PBEsol gives TiCs3F7 in P4/mbm an E_form of -3.39 eV per atom.
PBE gives RuZr3N4 in P-6m2 an E_form of -0.94 eV per atom.
PBEsol predicts that Cr2B in I4/mcm has an E_form of -0.42 eV per atom.
PBE+U gives Cr5Rb3O9 in P31m an E_form of -1.72 eV per atom.